First-principles data

At the r2SCAN+rVV10 level, the reaction Si-O + HCl → Si-Cl + H-O of one molecule with one Si-O bond in amorphous SiOCN with 11% H (modelled as Si40O40N18C10H14) (at one 1.62 Å bond picked as typical, with the attacked Si bonded to 3 O and 1 N, and the leaving O to 2 Si at an angle of 120° to the bond, with the molecule beside it, before it reacts) (remark: the glass is a bond-switching model) shows a Bader charge of the attacked Si of 3.21 e, a Bader charge of the leaving O of -1.64 e, a Bader charge of the molecule's Cl of -0.39 e and a Bader charge of the transferred H of 0.38 e.

According to r2SCAN+rVV10, the band of the symmetric Hf-O stretch of OH bonded to two Hf (mixed with the bend of OH bonded to two Hf; one mode per cell) at the reacting site after the step OH* + MeSO3H → O3SMe* + H2O on hydroxylated m-HfO2(-111) (2.3 terminal OH and 2.3 μ-OH per nm²) (supercell cross-section 1.3 nm²) (remark: not checked against measurements; the product may have lower forms; less sure, as it couples to atoms that were held) has an infrared intensity (per cell, field normal to the surface) of 13 km/mol.

According to PBEsol on r2SCAN+rVV10 geometries, a shorted capacitor of polar (Pca21) ZrO2 (001) between Ti-ended TiN(111) electrodes (8 cation planes thick, rock-salt TiN strained to fit the film, abrupt single-domain model, polarization counted from cubic fluorite, with 1 O added for each outermost cation at its top interface, polarized away from the top interface) (remark: the same calculation in HSE06 missed its lab check) has an electron barrier (interface that the polarization points away from) of 1.13 eV, an electron barrier (interface that the polarization points toward) of 0.50 eV, a hole barrier (interface that the polarization points away from) of 2.74 eV and a hole barrier (interface that the polarization points toward) of 3.36 eV.

According to r2SCAN+rVV10, the reaction Zn(C2H5)2(g) → ZnC2H5* + C2H5* (dissociative adsorption; ZnC2H5 goes to the As atom and C2H5 to the Ga atom) at a threefold atom at the trench's edge and the dimer atom that it bears (bare Ga and bare As) on clean GaAs(001)-β2(2×4) (2.55 nm² cell) (remark: this method missed its lab check on barriers; no saddle was found; the barrier from the intact adsorbed state is unknown) has an activation barrier (from the start of the path) of 0.00 eV.

According to rev-vdW-DF2, SiH2I2 on Si-terminated tetragonal MoSi2(112) with 14.5 preadsorbed F atoms per nm² (cell cross-section 1.24 nm^2) (remark: the surface itself rearranges; an adsorbed state may be short-lived; the layer has a lower arrangement that the search missed; may include a further rebuilding of the surface) has a net Bader charge on the adsorbate of 0.12 e, a work function change on adsorption of -0.33 eV and a highest harmonic wavenumber of the adsorbate of 2204 cm-1.

According to RPBE//r2SCAN+rVV10, the reaction BCl2* + H* → BCl* + HCl(g) (elimination from an adsorbed fragment; the group's Cl leaves with the other site's H, and its B atom bonds to that site) at the two atoms of one dimer (Ge-BCl2 and Ge-H) on otherwise H-covered Ge(001) with a (2×1) reconstruction (periodic surface cell, 2.56 nm²) (remark: not checked against measurements; other bonds change too) has a reverse barrier (from the adsorbed products) of 0.43 eV.

According to r2SCAN molecular dynamics, the O recoil in Si2N2O (disilicon dinitride oxide) (sinoite, lattice axes ordered c < b < a, site with 2 bonds to Si, 200-atom cell, 0 K, primary knock-on directed roughly 3° off [001], 79° from the nearest bond direction, line passing 0.2 Å from the O atom 4.8 Å ahead) (remark: this method missed its lab check in oxides; may be off, as a trajectory didn't conserve energy well) has a threshold displacement energy (for any lasting damage) of 16.4 eV and a threshold displacement energy (for a Frenkel pair, not necessarily of the struck atom) of 16.4 eV.

At the ωB97M-V/C-PCM//B3LYP-D4 level, H3PO4-induced splitting of SiF3-OSi(OH)3 (SiO2 model cluster) at its Si–O bond under aqueous conditions (with 1 more explicit water and 1 M etchant, adduct-forming associative path) (remark: this method missed its lab check; the change with temperature is unreliable) shows a log10 of the Eyring rate per bond in s⁻¹ (80 °C, 1 mol/L of etchant) of 4.2 and a log10 of the Eyring rate per bond in s⁻¹ (160 °C, 1 mol/L of etchant) of 3.9.